RPBE ΔSCF on r²SCAN+rVV10 geometries predicts that a surface Ru atom (bonded to 9 Ru, and to I of the adsorbate; level with the adsorbate-free surface's top heavy atom; one of 3 alike) beside reacted EtI (split into C2H5 (on Ru) and I (on Ru)) on pristine Ru(0001) (surface coverage 0.99 nm⁻²) (remark: its lab check passed, but had no case like this; other products may be lower) has a core-level Ru 3d5/2 binding energy (from the Fermi level, calibrated to one measured line) of 279.72 eV and a core-level Ru 3d5/2 binding-energy shift (relative to the substrate's own line) of -0.28 eV.